DFT results

short-circuited TiN(111)/Hf0.5Zr0.5O2(001)/TiN(111) capacitor with a polar Pca2_1 film and Ti-terminated electrodes, 8 cation planes thick, ordered alloy, rock-salt TiN strained to fit the film, abrupt single-domain model, polarization counted from cubic fluorite, with Nb in place of all the outermost cations and 1/2 O added for each outermost cation at its top interface, polarized toward the top interface | r2SCAN+rVV10 (remark: not checked against measurements) | zero-field out-of-plane polarisation of the structure at the film centre, referenced to the cubic fluorite phase: 57.5 μC cm⁻² | D-field in the middle of the film: 58.4 μC cm⁻² | out-of-plane lattice strain in the center of the film relative to bulk under the same in-plane strain: -0.1 % | mean cation–anion relative polar displacement along the plane normal in the bulk: 0.29 Å
a shorted capacitor of wurtzite Al0.86B0.14N (0001) between Mo-ended MoN(0001) electrodes, 8 cation planes thick, ordered alloy with zigzag chains of the rarer cation, NiAs-type MoN strained to fit the film, single domain | r2SCAN+rVV10 (remark: not checked against measurements; the electrode is strained by up to 6.4%; an interface reacted) | out-of-plane polarization P_z of the film's central structure, evaluated at zero field with the nonpolar layered hexagonal phase as the reference: 139.3 μC cm⁻² | D-field in the middle of the film: 139.8 μC cm⁻² | out-of-plane lattice strain in the center of the film relative to bulk under the same in-plane strain: 0.2 %
TaC/Ga0.67Sc0.33N/TaC stack in short circuit ((0001)-oriented wurtzite film, Ta-terminated (111) electrodes), t_FE = 8 cation layers, ordered alloy (minority-cation zigzag chains), B1-TaC strained to match the FE, single domain, abrupt electrode/FE interfaces | r2SCAN+rVV10 (remark: not checked against measurements) | out-of-plane polarization P_z of the film's central structure, evaluated at zero field with the nonpolar layered hexagonal phase as the reference: 112.1 μC cm⁻² | D-field in the middle of the film: 109.6 μC cm⁻² | out-of-plane lattice strain in the center of the film relative to bulk under the same in-plane strain: -0.3 % | mean cation–anion relative polar displacement along the plane normal in the bulk: 0.58 Å
wurtzite Al0.67Sc0.33N (0001) film on a W(110) bottom contact and under an Al(111) top contact, electrodes shorted, 8 cation planes thick, ordered alloy with zigzag chains of the rarer cation, bcc W and fcc Al strained to fit the film, abrupt single-domain model, polarized away from the top interface | r2SCAN+rVV10 (remark: not checked against measurements; an electrode reconstructed) | out-of-plane polarization P_z of the film's central structure, evaluated at zero field with the nonpolar layered hexagonal phase as the reference: 110.0 μC cm⁻² | D-field in the middle of the film: 111.4 μC cm⁻² | out-of-plane lattice strain in the center of the film relative to bulk under the same in-plane strain: 0.4 %